Computed values

β-silicon nitride, nearest-neighbor C_N–C_Si pair, charge 0, spin 1/2, on the N site with 3 Si at a mean 1.73 Å, about Cs symmetry, nucleus: N with 3 Si at 1.73 to 1.74 Å, 2.85 Å from the atom with the most spin, mean of 2 alike / DFT-HSE06 / a_iso(¹⁴N) 6.01 MHz / nitrogen-14 anisotropic hyperfine parameter (A∥ − a)/2 2.96 MHz / e²Qq/h (¹⁴N) -2.00 MHz / EFG asymmetry parameter η 0.05 / Voronoi spin population of the atom 0.053 electrons / site-projected net spin of s character (PAW sphere) 0.003 electrons